{"formula": "pristine monoclinic HfO2(-111)", "case": "Nb atom (in Cl4Nb; bonded to 4 Cl, and to 2 O of the surface) of reacted NbCl5 (split into Cl4Nb (on Hf and O) and Cl (on Hf)), surface coverage 0.76 nm⁻²", "xc": "r2SCAN on r2SCAN+rVV10 geometries", "remark": "other products may be lower", "ground-state Bader charge of Nb [e]": 2.54}
{"formula": "AlNi", "sg": "Pm-3m", "case": "substitutional Nb impurity at the Al site", "xc": "r2SCAN meta-GGA", "Bader charge on Nb [e]": 1.10, "Nb magnetic moment [μB]": 0, "relaxation volume [Å^3]": 7.3, "minimum Nb-Ni distance [Å]": 2.51, "minimum Nb-Al distance [Å]": 2.90}